DFT results

Q: What does DFT (PBE) give for MnNiSb (F-43m) (on the lattice of MnPtSb) (remark: without LO-TO splitting)?
A: The highest zone-center phonon frequency is 160 cm-1.

Task: estimate the DFT (PBEsol) result for Sr2HgCrS4 (P4/mmm).
Answer: hole mass (harmonic mean over directions) 0.146 m_e and largest spin moment on one atom 2.800 μB

Q: What does DFT (PBE) give for PdAuSn2 (P-3m1)?
A: The density of states within about 0.2 eV of the Fermi level is 0.387 states/eV per atom and the mean Fermi velocity is 8.809 10⁵ m/s.

Q: What does r2SCAN meta-GGA give for hcp Cd (P63/mmc, #194) ((0001) biaxial strain, ε = -4.5%) (remark: without LO-TO splitting)?
A: The highest zone-center phonon frequency is 77 cm-1.

Task: estimate the RPBE result for YSc2N3 (P-3m1, #164) (pressure: 6 GPa).
Answer: computed band gap 0.00 eV

Task: estimate the PET-MAD-S 1.6 (machine-learned potential) result for β-NiZn (Pm-3m, #221).
Answer: shear modulus (Hill average) 38.69 GPa, Young's modulus (Hill average) 107.0 GPa, elastic constant C11 155.6 GPa, elastic constant C12 150.9 GPa, elastic constant C44 117.8 GPa and Poisson's ratio (Hill average) 0.383

Task: estimate the WC result for MgO (F-43m).
Answer: bulk modulus 112 GPa
In experiments on MgO (periclase, Fm-3m), the bulk modulus is 159.9 GPa (single crystal, 298 K, isothermal, ultrasonic interferometry).

Q: What does revTPSS give for WMoCuAl5 (P4/mmm, #123) ((001) biaxial strain, ε = +0.8%) (remark: doubtful)?
A: The density of states within about 0.2 eV of the Fermi level is 0.125 states/eV per atom.